BaSrZn2SiGe (space group P3m1); PBEsol; room-temperature resistivity: 64.2 μΩ-cm
Ta₄V₂C₃ (space group P3m1, No. 156), on the lattice of Ta4Nb2C3; PBEsol; room-temperature resistivity: 37.1 μΩ-cm